Computed values

Formula; Symmetry; System; Theory; D(E) averaged from about 0.4 eV below to about 0.4 eV above EF [states/eV per atom]; Strain energy [meV per atom]; Half-trace of the in-plane stress tensor (compression negative) [GPa]
Zr6Al2GaC3; C2/m; (001) in-plane biaxial strain of -3%; HSE; 0.299; 32.18; -10.42